Simulation summary

Formula & Space group & System & Theory & Work function [eV] \\
\hline
Ir$_2$YP$_2$ & - & slab cut parallel to the (100) plane, thickness t ≈ 8 Å (ordered-cell indices) & r2SCAN & 4.21 \\
Zr2Ta3Ir & P63/mmc & (10-10) surface, 9.5 Å film & r2SCAN & 3.89 \\
MgPtSn & P-62m & (10-10) surface, 17.2 Å film & HSE06 & 4.50 \\
BaAuO2 & C2/m & (110) surface, 14.7 Å film & PBEsol+D3(BJ) & 4.99 \\
Ga$_2$IrSc & - & slab cut parallel to the (110) plane, ~8 Å thick, indexed on the ordered crystal's axes, outermost Sc replaced by Hf & LDA & 4.04 \\
(10-10) AlNi$_4$Hf$_2$Mg surface & P-3m1, no. 164 & thickness t = 3.6 Å & N12 & 3.47 \\
Mg3TaPd4 & P4/mmm & (110) surface, 6.2 Å film & PBEsol & 4.15 \\
(001) HgPd surface & P2$_1$3, no. 198 & thickness t = 7.8 Å & PBEsol & 4.68 \\